Simulation summary

We ran PBEsol on HSE06 geometries on Bi on Al's site in α-Al2O3 (R-3c) (charge -1, spin 1/2, about C3 symmetry, nucleus: Al with 6 O at 1.85 to 2.00 Å, 4.65 Å from the atom with the most spin, mean of 3 alike) (remark: the isotropic part lacks core polarization) and found that its ²⁷Al isotropic hyperfine coupling constant is 12.4 MHz and its ²⁷Al anisotropic hyperfine constant b (A∥ = a + 2b) is 0.69 MHz.
When a defect pair of Hf at the Al position and Hf at the Al position (Hf_Al–Hf_Al) in AlN (charge -1, spin 1/2, about Cs symmetry, nucleus: Al with 4 N at 1.77 to 1.90 Å, 3.32 Å from the atom with the most spin) is calculated with DD-PBE0 on HSE06 geometries (remark: the isotropic part lacks core polarization), the ²⁷Al isotropic hyperfine coupling constant is 40.0 MHz and the ²⁷Al anisotropic hyperfine constant b (A∥ = a + 2b) is 2.51 MHz.